Simulation summary

HSE06 hybrid DFT predicts that a pair made of a F interstitial defect and S on a lattice site in Si (charge 0, spin 1/2, about Cs symmetry, nucleus: S with 3 Si at 2.31 Å and 1 F at 2.47 Å, part of the defect, 2.31 Å from the atom with the most spin) (remark: probably depends on the cell's size; sensitive to the k-mesh; the isotropic part lacks core polarization) has a smallest-magnitude principal value of the ³³S hyperfine tensor of 100 MHz, a ³³S principal hyperfine coupling constant of intermediate magnitude of 101 MHz and a ³³S A-tensor eigenvalue with the largest absolute value of 111 MHz.

HSE06 hybrid DFT predicts that a pair made of a Cu interstitial defect and substitutional S on the O site in alpha-quartz SiO2 (space group P3221, no. 154) (charge 0, spin 1/2, about C1 symmetry, nucleus: S with 2 Si at 2.04 to 2.42 Å and 1 Cu at 2.22 Å, part of the defect, 2.22 Å from the atom with the most spin) (remark: this charge is never the stable one; the isotropic part lacks core polarization) has a smallest-magnitude principal value of the ³³S hyperfine tensor of 52.8 MHz, a ³³S principal hyperfine coupling constant of intermediate magnitude of 53.8 MHz and a ³³S A-tensor eigenvalue with the largest absolute value of 124 MHz.